{"formula": "near-interface H-decorated P_Si defect in the polar-face SiO2/4H-SiC stack", "case": "3.2 Å into the 4H-SiC from interface 1, the Si face, (0001), of 4H-SiC against SiO2", "xc": "HISS", "remark": "one site in one model; shallow levels aren't counted; the passivant doesn't stay bonded at the defect", "stable charge with the Fermi level at the VBM of 4H-SiC [e]": 2, "stable charge with the Fermi level at the CBM of 4H-SiC [e]": 0.00}
{"formula": "V_Si near the Al2O3/4H-SiC(0001) interface", "case": "4.0 Å into the 4H-SiC from interface 2, the C face, (000-1), of 4H-SiC against Al2O3, at a site bonded to 4 C", "xc": "HSE06", "remark": "one site in one model; shallow levels aren't counted; the defect moves or rebonds away from this site; includes a wider rearrangement of the stack; involves a charge that breaks a bond of the interface's own", "stable charge with the Fermi level at the VBM of 4H-SiC [e]": 2, "stable charge with the Fermi level at the CBM of 4H-SiC [e]": -3}